Calculated properties

[RPBE ΔSCF on r2SCAN+rVV10 geometries] gaseous diethylselenium (SeEt2), C atom (bonded to 2 H, C and Se; one of 2 alike), isolated molecule (remark: its lab check passed, but lacked some of these elements): C 1s ionization potential (IP, relative to vacuum, aligned to one experimental line) = 290.75 eV, C 1s CLS relative to C coordinated to 4 H in an isolated CH4 molecule = -0.09 eV